Within r2SCAN meta-GGA, La4AuZn (space group Pnma) is found to have an electric field gradient Vzz at Zn of 2.60 ×10²¹ V/m², an asymmetry parameter η of the Zn EFG tensor of 0.60, a magnitude of e²qQ/h at the Zn site of 7.67 MHz and a highest zero-field quadrupole resonance frequency of the Zn nuclei of 2.17 MHz.
Rb2RhBr2F4 (space group I4/mmm) was studied in r2SCAN meta-GGA, where its effective density of states in the valence band at room temperature equals 1.2e+20 per cm³, its energy offset ΔE to the next same-spin valence band equals 0.00 eV and its E_VBM − E_VBM(opposite spin) equals 0.18 eV.
Within r2SCAN+U, Sr2AlVO5 (space group Ima2) is found to have a hole eff. mass (c direction) of 7.6 m_0 and a hole effective mass along [010] of 20 m_0.
C5H12CdCl3N (space group Cc) was studied in r2SCAN+rVV10, where its effective mass of electrons equals 0.90 m_0.
CuTi2Te4 (space group Fd-3m) was studied in r2SCAN+rVV10, where its bulk modulus equals 66 GPa.
C24H46Cl2P2Pd (space group P-1) was studied in HSE06 hybrid DFT, where its computed minimum direct band gap equals 4.17 eV and its computed band gap with SOC equals 4.13 eV.
ErFe6Ge6 (space group P6/mmm) was studied in r2SCAN meta-GGA, where its plasma frequency equals 2.37 eV, its root mean square (RMS) electron velocity on the Fermi surface equals 2.75 ×10⁵ m/s, its ρλ equals 25.5 ×10⁻¹⁶ Ω m², its plasma frequency along the direction where it is lowest equals 2.25 eV, its max. plasma freq. equals 2.60 eV and its figure of merit ρλ along the optimal transport axis equals 23.1 ×10⁻¹⁶ Ω m².
orthorhombic palladium diselenide was studied in r2SCAN+rVV10, where its real part ε1 of the complex permittivity for 633 nm light equals 8.3 and its ε2 at 633 nm equals 18.
half-Heusler TiPtGe was studied in r2SCAN meta-GGA, where its Pugh's ratio B/G equals 2.48, its P-wave velocity VP equals 5.08 km s⁻¹, its S-wave velocity VS equals 2.60 km s⁻¹, its average sound velocity equals 2.91 km s⁻¹, its Debye characteristic temperature equals 334 K and its κ_min equals 0.85 W/(m K).
Within r2SCAN+rVV10, LuMnInSe3 (space group Cmcm) is found to have a magnitude of e²qQ/h at the Mn site of 32.3 MHz, a highest zero-field quadrupole resonance frequency of the Mn nuclei of 9.68 MHz, an electric field gradient Vzz at In of 1.76 ×10²¹ V/m², an asymmetry parameter η of the In EFG tensor of 0.48, a magnitude of e²qQ/h at the In site of 32.8 MHz and a highest zero-field quadrupole resonance frequency of the In nuclei of 5.36 MHz.
Ge2TeSe (space group Pm) was studied in HSE06 hybrid DFT, where its computed minimum direct band gap equals 0.21 eV, its computed band gap with SOC equals 0.10 eV and its computed direct band gap with SOC equals 0.11 eV.
NbZnGa (space group P4/nmm) was studied in r2SCAN meta-GGA, where its L* equals 76, its a* coordinate in CIELAB color space equals 2, its b* equals 1 and its chroma in the CIE L*a*b* colour space equals 2.
SrPtSn2 (space group Immm) was studied in r2SCAN meta-GGA, where its mean Sr Bader volume equals 19.4 Å³, its mean Pt Bader volume equals 28.1 Å³ and its mean Sn Bader volume equals 27.2 Å³.
Within r2SCAN meta-GGA, La2RuRh3 (space group P63/mmc) is found to have a per-atom electron population of the occupied Rh(4d) states of 8.2 and a mean energy of the filled rhodium 4d states measured from the Fermi level of -2.43 eV.
Within r2SCAN meta-GGA, LaRu2IrB2 (space group Cmmm) is found to have a DOS at the Fermi level of 0.52 per eV per atom.
Sr3Al2Bi4 (space group C2/c) was studied in r2SCAN shifted to the HSE06 gap + spin-orbit coupling, where its computed absorption edge offset above Eg equals 0.02 eV, its direct absorption edge (α = 10 μm⁻¹) equals 1.50 eV, its direct contribution to the absorption coefficient at 589 nm equals 33 per μm and its theoretical maximum power conversion efficiency of a 0.5 μm thick solar cell from direct absorption equals 1.7 %.
Within r2SCAN+rVV10, Cs2AgCl3 (space group Pnma) is found to have a bulk modulus of 19 GPa.
Within r2SCAN meta-GGA, BaAg4 (space group Fmmm) is found to have an absorption cross section per unit volume of a small sphere in water from 400 to 700 nm of 34 μm²/μm³ and an absorption cross section per unit volume of a small sphere in water from 700 to 1350 nm of 5.3 μm²/μm³.
TaV2B6 (space group P6/mmm) was studied in r2SCAN meta-GGA, where its bare intraband plasma frequency ħω_p equals 5.94 eV, its minimum principal-axis bare plasma energy ħω_p,min equals 5.47 eV, its lowest plasmon excitation energy equals 11.68 eV, its plasmonic figure of merit −ε′/ε″ at 633 nm equals 0.49, its percentage of solar radiation absorbed by an opaque slab equals 34 % and its luminous transmittance T_lum for a 10 nm thin film equals 30 %.
Y2Co2Ga (space group Immm) was studied in r2SCAN meta-GGA, where its plasma frequency equals 3.28 eV, its root mean square (RMS) electron velocity on the Fermi surface equals 4.74 ×10⁵ m/s, its ρλ equals 23.3 ×10⁻¹⁶ Ω m², its plasma frequency along the direction where it is lowest equals 2.59 eV, its max. plasma freq. equals 4.32 eV and its figure of merit ρλ along the optimal transport axis equals 13.6 ×10⁻¹⁶ Ω m².
Ca3PaPu2N6 (space group C2/m) was studied in r2SCAN meta-GGA, where its absolute value of the spin moment μS at the Pu site (SOC included) equals 3.81 Bohr magnetons and its total spin magnetic moment with spin-orbit coupling equals 8.69 μB per formula unit.
Within r2SCAN shifted to the HSE06 gap, SrCaCu2F8 (space group I-4) is found to have a refractive index for 589 nm light polarised normal to the c axis of 1.50 and a refractive index along the c axis at 589 nm of 1.45.
Within r2SCAN meta-GGA, Ti2MnCoRh2Ga2 (space group P-4m2) is found to have a magnetic polarization J of 0.18 T and a degree of spin polarisation at the Fermi energy of -14 %.
Y3Pd20Ge6 (space group Fm-3m) was studied in r2SCAN meta-GGA, where its wavelength of the dip in R(λ) equals 530 nm and its R at the reflectance dip equals 43 %.